[DFT (r2SCAN)] In2Ga3Al3P8 (P3m1, no. 156) (remark: doubtful): electron effective mass = 0.21 electron masses
[hybrid DFT (HSE06)] Pb6S2SeTe3 (C2/m, no. 12): calculated band gap = 1.03 eV
[r2SCANh] SnPb2TeO4Br2 (Amm2, no. 38), +2.4% biaxial strain in the (100) plane, other dimensions held: calculated band gap = 2.37 eV
[HSE06+D3(BJ)] SbSe2 (P-3m1): density of states within about 0.2 eV of the Fermi level = 0.432 states/eV per atom, mean Fermi velocity = 5.787 10⁵ m/s
[MS1] wurtzite MgS (P63mc): energy relative to the zinc blende structure = -8.01 meV/atom
[DFT (r2SCAN)] RhAl (P213, no. 198): calculated band gap = 0.00 eV
[rVV10] C6H4BrNO3 (P21/c, no. 14) (remark: doubtful): electron effective mass = 2.33 electron masses
[DFT (r2SCAN)] Y3Rh2Pt (P4/mmm, no. 123): bulk modulus = 117 GPa